DFT results

DFT (r2SCAN) predicts that monoclinic Al$_{2}$GaP$_{3}$ (Cc, no. 9) (T/K = 300) has a cubic-to-harmonic force ratio in percent at classical thermal displacements of 16 and a 4ph percentage of the scattering rate of heat-carrying modes of 5.
DFT (r2SCAN) gives cubic Pr$_{3}$Sb$_{5}$O$_{12}$ (I$\bar{4}$3m, no. 217) (T/K = 300) a cubic-to-harmonic force ratio in percent at classical thermal displacements of 16, a 4ph percentage of the scattering rate of heat-carrying modes of 17 and a coherences' conductivity κ$_{C}$ as a percentage of total lattice thermal conductivity of 33.